First-principles data

monoclinic Ca2AgAu3Ge2S8 [P2] | PBEsol | E_f -0.66 eV atom⁻¹
tetragonal Ba2PdAu3Zn4 [P-4m2], neutral antisite gold on the zinc sublattice (site 3 of 3), cell size N_atoms = 30 | BEEF-vdW | mean density of states in a window of roughly ±0.4 eV centred on EF 0.444 states/eV per atom
Rh2NiAl3 [P4/mmm], (110) surface, 8.4 Å film | MS-B86bl | theoretical energy band gap 0.00 eV
tetragonal SnS2 [I4_1/amd], silicon replacing tin, 1 in every 8 substituted | DD-r2SCANH | theoretical largest Eg near the Fermi energy 2.181 eV | theoretical electronic gap between occupied and empty levels 2.181 eV [experiment: undoped SnS2 (berndtite, P-3m1): band gap = 2.1 eV]
hexagonal LaCo3Ga2 [P6/mmm], indium replacing gallium, 1 in every 12 substituted | PBEsol | mean density of states in a window of roughly ±0.4 eV centred on EF 1.073 states/eV per atom | spin polarization P close to the Fermi level -18.63 % | largest atomic spin magnetic moment 0.446 μ_B
orthorhombic ordered GaP0.6As0.4(1 0 0) [Imm2], t_film = 7.8 Å | mTASK | electron affinity (EA) 3.30 eV
orthorhombic MgTe(0 1 0) [Pmmn], t_film = 7.0 Å | BLYP | ionization energy 5.07 eV
ScNi4As2 [P42/mnm], (001) surface, 7.4 Å film | PBEsol | work function 4.67 eV
tetragonal ordered Ba0.75Sr0.25InP [I4mm] | PET-MAD-S 1.6 (machine-learned potential) | B0 34 GPa
tetragonal LaAu2In2(1 0 0) [I4/mmm], t_film = 4.4 Å | PBEsol | mean density of states in a window of roughly ±0.2 eV centred on EF 1.210 states/eV per atom
rhombohedral FrLuSe2(11-20) [R-3m], t_film = 4.1 Å | HSE06 | ionization energy 5.36 eV
monoclinic Ca3Ga2P4 [C2/c], lead replacing gallium, 12.5% Pb-doped | HSE06 | total spin moment ms of the cell 1 μ_B | largest atomic spin magnetic moment 0.116 μ_B
LiCuHPS4 [P1] | PBEsol | volume per atom 17.2 Å³/atom
tetragonal LaPt3Sb [I4mm] | PBEsol | elastic stiffness constant C33 221.9 GPa | elastic stiffness constant C44 50.64 GPa | νH 0.358 | polycrystalline P-wave velocity 3.824 km/s | transverse wave speed cT in a polycrystalline solid 1.800 km/s | ΘD (elastic) 220.4 K
orthorhombic La2Cu2Ga(1 0 0) [Immm], t_film = 8.6 Å | r²SCAN | mean nearest-neighbor separation 2.704 Å | slab thickness between the outermost nuclei 6.606 Å | shortest interatomic distance d_min 2.417 Å
trigonal Ti2AgAl3 [P3m1] | EAM (force field) | GH 23.49 GPa | VRH Young's modulus 64.28 GPa | elastic stiffness constant C11 123.6 GPa | elastic stiffness constant C12 68.07 GPa | elastic stiffness constant C13 56.46 GPa | elastic stiffness constant C33 123.7 GPa
trigonal ordered In0.5Ga0.5Sb [P3m1] | MACE-MPA-0 (machine-learned potential) | volume per atom 32.9 Å³/atom
monoclinic Ta3WS7Se [Cm], nitrogen replacing sulfur (site 6 of 7), 1 in every 21 substituted | rev-vdW-DF2 (remark: doubtful: it includes the strain energy of another functional's geometry) | substitutional energy 1.37 eV
CoPtCu4 [P-3m1] | PET-OMat-S (machine-learned potential) | GH 63.69 GPa | VRH Young's modulus 169.3 GPa | elastic stiffness constant C11 285.0 GPa | elastic stiffness constant C12 119.3 GPa | elastic stiffness constant C13 103.4 GPa | elastic stiffness constant C33 263.7 GPa
monoclinic Ba2CaB2S6 [C2/m] | PET-OMAD-S (machine-learned potential) | B0 41 GPa
rhombohedral Pd2Te3 [R-3], neutral palladium vacancy (8-fold site), cell size N_atoms = 40 | PBEsol | mean density of states in a window of roughly ±0.4 eV centred on EF 0.500 states/eV per atom
tetragonal Ag3Cu2 [P4mm] | PBEsol | mean density of states in a window of roughly ±0.2 eV centred on EF 0.299 states/eV per atom
tetragonal RuFe2Al3(1 1 0) [P4/mmm], t_film = 6.2 Å | SevenNet-l3i5 (machine-learned potential) | surface energy σ 1.95 J/m^2
trigonal CoNi3Cu2(11-20) [P3m1], t_film = 7.4 Å | HISS (remark: doubtful: it includes the strain energy of another functional's geometry) | surface energy σ 1.25 J/m^2